Simulation summary

Crystal; Symmetry; Case; Theory; Work function [eV]
Ag8Zn2Ga; -; (001) film, about 12 Å thick (on the ordered crystal's own axes), with Mg for the outermost Ag; HSE; 3.53
Y6PdCu5; Cmmm; (010) surface, 7.3 Å slab; r²SCAN; 3.21
Ca4Ga2Al; R-3m; (10-11) surface, 8.7 Å slab; DFT-LDA; 3.05
MnRhSb; F-43m; (110) surface, 10.6 Å film; GGA-PBEsol; 4.53